La3CoIn3Ge2 (space group P-62m) by DFT (r2SCAN) -> nearest neighbours (Co–In) 2.84 Å, nearest neighbours (In–Ge) 2.96 Å, nearest neighbours (La–Co) 3.02 Å
tetragonal Y4Ni3Ru (space group P4/mmm) by DFT (r2SCAN) -> nearest neighbours (Y–Ni) 2.91 Å, nearest neighbours (Y–Ru) 2.92 Å
NdBrF2 (space group R-3m) by r²SCAN+rVV10 -> nearest neighbours (Nd–F) 2.36 Å, nearest neighbours (Nd–Br) 3.08 Å
K4SiS4 (space group P42/nmc) by r²SCAN+rVV10 -> nearest neighbours (Si–S) 2.14 Å, nearest neighbours (K–S) 3.18 Å
trigonal LuFePoO6 (space group P-31c) by r²SCAN+U -> nearest neighbours (Fe–O) 2.03 Å, nearest neighbours (Po–O) 2.04 Å, nearest neighbours (Lu–O) 2.25 Å
rhombohedral Cs6SnCl8 (space group R-3) by r²SCAN+rVV10 -> nearest neighbours (Sn–Cl) 2.86 Å, nearest neighbours (Cs–Cl) 3.43 Å
triclinic BaCa3Rh (space group P1) by DFT (r2SCAN) -> nearest neighbours (Ca–Rh) 2.77 Å, nearest neighbours (Ba–Rh) 2.94 Å
orthorhombic OsF6 by r²SCAN+rVV10 -> nearest neighbours (Os–F) 1.83 Å
half-Heusler HoPdSb by DFT (r2SCAN) -> nearest neighbours (Ho–Pd) 2.83 Å, nearest neighbours (Pd–Sb) 2.83 Å
triclinic TlNpH2F8 (space group P-1) by r²SCAN+rVV10 -> nearest neighbours (H–F) 0.97 Å, nearest neighbours (Np–F) 2.03 Å, nearest neighbours (Tl–F) 2.78 Å
monoclinic C5H13NO7 (space group P2_1) by r²SCAN+rVV10 -> nearest neighbours (H–O) 0.98 Å, nearest neighbours (H–N) 1.02 Å, nearest neighbours (C–H) 1.09 Å, nearest neighbours (C–O) 1.22 Å
tetragonal TiVGe (space group P4/nmm) by DFT (r2SCAN) -> nearest neighbours (V–V) 2.53 Å, nearest neighbours (V–Ge) 2.58 Å, nearest neighbours (Ti–Ge) 2.62 Å
rhombohedral Cr2GeN (space group R-3m) by DFT (r2SCAN) -> nearest neighbours (Cr–N) 2.04 Å, nearest neighbours (Cr–Ge) 2.66 Å
Mg2RhPt9 (space group P4/mmm) by DFT (r2SCAN) -> nearest neighbours (Mg–Pt) 2.76 Å, nearest neighbours (Pt–Pt) 2.77 Å, nearest neighbours (Rh–Pt) 2.77 Å
tetragonal Ba3Br2F4 (space group I4/mmm) by DFT (r2SCAN) -> nearest neighbours (Ba–F) 2.68 Å, nearest neighbours (Ba–Br) 3.38 Å
K4HfSb2F14 (space group P-1) by DFT (r2SCAN) -> nearest neighbours (Sb–F) 1.96 Å, nearest neighbours (Hf–F) 2.00 Å, nearest neighbours (K–F) 2.63 Å
rhombohedral Li4PaPu3S8 (space group R-3m) by DFT (r2SCAN) -> nearest neighbours (Li–S) 2.75 Å, nearest neighbours (Pa–S) 2.75 Å, nearest neighbours (Pu–S) 2.80 Å
monoclinic HgNbBr6 (space group C2/m) by r²SCAN+rVV10 -> nearest neighbours (Nb–Br) 2.50 Å, nearest neighbours (Hg–Br) 2.75 Å
tetragonal La8Ag (space group I4/mmm) by DFT (r2SCAN) -> nearest neighbours (La–Ag) 3.38 Å, nearest neighbours (La–La) 3.53 Å
tetragonal Ni15RhZn4 (space group P4/mmm) by DFT (r2SCAN) -> nearest neighbours (Ni–Zn) 2.48 Å, nearest neighbours (Ni–Ni) 2.49 Å, nearest neighbours (Ni–Rh) 2.51 Å
tetragonal CoRu4Ga5 (space group P4/mmm) by DFT (r2SCAN) -> nearest neighbours (Co–Ga) 2.53 Å, nearest neighbours (Ru–Ga) 2.57 Å
tetragonal Sr2MnNbO6 (space group I4/mmm) by r²SCAN+U -> nearest neighbours (Mn–O) 1.91 Å, nearest neighbours (Nb–O) 1.96 Å, nearest neighbours (Sr–O) 2.76 Å
orthorhombic ordered CsI0.8Cl0.2 (space group Immm) by r²SCAN+rVV10 -> nearest neighbours (Cs–Cl) 3.51 Å, nearest neighbours (Cs–I) 3.78 Å
In2CrPuO8 (space group Cmmm) by r²SCAN+U -> nearest neighbours (Cr–O) 1.86 Å, nearest neighbours (Pu–O) 2.03 Å, nearest neighbours (In–O) 2.13 Å
rhombohedral Ca2NiPd3 (space group R-3m) by DFT (r2SCAN) -> nearest neighbours (Ni–Pd) 2.61 Å, nearest neighbours (Ca–Pd) 3.02 Å
monoclinic VNi4Ge (space group C2/m) by DFT (r2SCAN) -> nearest neighbours (Ni–Ge) 2.47 Å, nearest neighbours (V–Ni) 2.47 Å
Ba17Sr12 (space group R3m) by DFT (r2SCAN) -> nearest neighbours (Sr–Sr) 4.03 Å, nearest neighbours (Ba–Sr) 4.22 Å, nearest neighbours (Ba–Ba) 4.28 Å
NH4AlBr4 (space group I41/a) by r²SCAN+rVV10 -> nearest neighbours (N–H) 1.03 Å, nearest neighbours (Al–Br) 2.31 Å
tetragonal LaIrPtSi2 (space group P4/nmm) by DFT (r2SCAN) -> nearest neighbours (Ir–Si) 2.45 Å, nearest neighbours (Pt–Si) 2.45 Å, nearest neighbours (La–Pt) 3.22 Å
triclinic Tl3OsBr7 (space group P1) by r²SCAN+rVV10 -> nearest neighbours (Os–Br) 2.43 Å, nearest neighbours (Tl–Br) 3.17 Å
Mg3PtBi (space group P21/m) by DFT (r2SCAN) -> nearest neighbours (Mg–Pt) 2.54 Å, nearest neighbours (Mg–Bi) 2.95 Å
monoclinic Y6PdTe5 (space group C2/m) by r²SCAN+rVV10 -> nearest neighbours (Y–Pd) 2.78 Å, nearest neighbours (Y–Te) 3.08 Å